{"formula": "Zn2Cd2SSeTe2", "sg": "P-4, tetragonal", "xc": "PBEsol", "atomic volume [Å3/atom]": 26.8}
{"formula": "Ge3Se4", "sg": "C2/m", "case": "(010) surface, 7.4 Å film", "xc": "r2SCAN+SOC", "IP [eV]": 5.29}
{"formula": "CdHgZnS3", "sg": "P3m1", "xc": "HSE06", "calculated largest Eg near the Fermi energy [eV]": 1.550, "calculated E_LUMO − E_HOMO [eV]": 1.550}
{"formula": "K2Cu3Se4O12", "sg": "P-1, triclinic", "case": "V_O^0 defect (site 3 of 6), 42-atom cell", "xc": "HSE06", "remark": "doubtful: the moment doesn't fit the electron count, so bands are partly filled on this k-mesh", "calculated largest Eg near the Fermi energy [eV]": 1.748, "calculated E_LUMO − E_HOMO [eV]": 0.000, "net spin magnetic moment per cell [Bohr magnetons]": 5, "largest atomic spin magnetic moment [Bohr magnetons]": 0.780}